Calculated properties

With GFN1-xTB (tight binding), we obtain for zinc-blende Si0.5Ge0.5 a relative energy vs. the Cm polymorph of 13.54 meV/atom.
With r2SCAN, we obtain for ordered Si0.5Sn0.5 in No. 225 (remark: doubtful: it includes the strain energy of another functional's geometry) a relative energy vs. the Cm polymorph of 297.5 meV/atom.
Calculations on 2H-SiC (initial structure: wurtzite) with PET-MAD-S 1.6 (machine-learned potential) yield a relative energy vs. the Cm polymorph of -284.7 meV/atom.